* BaNi2Zn3 (Cmcm): BEEF-vdW electronic DOS in a window of about ±0.4 eV centered on the Fermi energy 0.581 states/eV per atom
* MnPtNi2N (P4/mmm), spins up-up-down: PBEsol electronic DOS in a window of about ±0.4 eV centered on the Fermi energy 0.944 states/eV per atom, spin polarisation of the electronic states near the Fermi level -1.34 %, maximum local spin moment 3.039 Bohr magnetons, E − E(FM start) -49.59 meV per Mn atom
* LiAgCu4Ga2S8 (Amm2), -2% biaxial strain in the (010) plane: r²SCAN electronic DOS in a window of about ±0.4 eV centered on the Fermi energy 0.623 states/eV per atom, strain energy per atom 4.764 meV per atom, ⟨σ$_{∥}$⟩ (tension positive) -2.064 GPa
* hexagonal InZr$_{3}$N$_{2}$ (P6$_{3}$/mmc), at 8 GPa: r²SCAN electronic DOS in a window of about ±0.4 eV centered on the Fermi energy 0.449 states/eV per atom
* monoclinic AgCr$_{3}$S$_{8}$ (C2/m): r²SCAN electronic DOS in a window of about ±0.4 eV centered on the Fermi energy 0.297 states/eV per atom, spin polarisation of the electronic states near the Fermi level 54.89 %, maximum local spin moment 2.855 Bohr magnetons
* rhombohedral Mo$_{12}$NbTa (R-3), -0.75% biaxial strain in the (0001) plane: r²SCAN electronic DOS in a window of about ±0.4 eV centered on the Fermi energy 0.520 states/eV per atom, strain energy per atom 2.181 meV per atom, ⟨σ$_{∥}$⟩ (tension positive) -3.036 GPa
* tetragonal manganese aluminum (P4/mmm), spins up-up-down: MS-B86bl electronic DOS in a window of about ±0.4 eV centered on the Fermi energy 0.574 states/eV per atom, spin polarisation of the electronic states near the Fermi level 4.72 %, maximum local spin moment 3.169 Bohr magnetons; vs experimental value: MnAl (τ, P4/mmm): ordered moment = 1.94 μB (for Mn)
* orthorhombic PbSi$_{5}$ (Fmm2): TASK electronic DOS in a window of about ±0.4 eV centered on the Fermi energy 0.063 states/eV per atom
* GePb8C3 (P3m1): mBEEF electronic DOS in a window of about ±0.4 eV centered on the Fermi energy 0.428 states/eV per atom
* monoclinic VHfSe$_{4}$ (P2$_{1}$/m), spins ferromagnetic: rev-vdW-DF2 electronic DOS in a window of about ±0.4 eV centered on the Fermi energy 0.475 states/eV per atom, spin polarisation of the electronic states near the Fermi level 45.67 %, maximum local spin moment 1.097 Bohr magnetons
* AlB2-type vanadium diboride (P6/mmm), on the lattice of MnB2: PBEsol electronic DOS in a window of about ±0.4 eV centered on the Fermi energy 0.356 states/eV per atom
* tetragonal Ga$_{2}$CoMgSr (P4/mmm), spins alternating (100) planes: PBEsol (remark: doubtful: the average over energy may be far from the value at the Fermi level itself, and can even change the other way) electronic DOS in a window of about ±0.4 eV centered on the Fermi energy 0.588 states/eV per atom